Computed values

| Compound | Symmetry | Functional | Result | lab value |
|---|---|---|---|---|
| actinium zirconium niobium oxide AcZrNbO6 | #163 | PBE0 | optical permittivity ε_opt 3.92; lowest optical phonon frequency at Γ 72 cm^-1; highest Γ-point phonon frequency including LO–TO splitting 735 cm^-1 | - |
| sodium ruthenium oxide NaRuO3 | #62 | HSE06, on the structure from r²SCAN | optical permittivity ε_opt 11.18 | - |
| rutile (TiO2) | - | DFT-r2SCAN | optical permittivity ε_opt 7.00; lowest optical phonon frequency at Γ 75 cm^-1; highest Γ-point phonon frequency including LO–TO splitting 811 cm^-1 | electronic permittivity 7 (rutile) |
| tungsten oxide WO3 | #9 | r²SCAN+U | optical permittivity ε_opt 4.32; minimum optical vibrational frequency 51 cm^-1; highest Γ-point phonon frequency including LO–TO splitting 1006 cm^-1; highest principal index of refraction 2.08; largest principal value of Z*(W) 12.50 e | WO3 (P21/c): electronic permittivity 5 (300 K) |
| gallium vanadium oxide GaVO4 | #9 | DFT-r2SCAN | optical permittivity ε_opt 3.19; lowest optical phonon frequency at Γ 63 cm^-1; highest Γ-point phonon frequency including LO–TO splitting 1013 cm^-1 | - |
| GaCuSi2AsP3 | #1 | r²SCANh | optical permittivity ε_opt 10.67; lowest optical phonon frequency at Γ 109 cm^-1; highest Γ-point phonon frequency including LO–TO splitting 513 cm^-1 | - |
| W3Gd3LiSiO16 | #81 | HSE06, on the structure from r²SCAN | optical permittivity ε_opt 3.79 | - |
| SnPb3Ge4Te8 | #160 | DFT-r2SCAN | optical permittivity ε_opt 31.94 | - |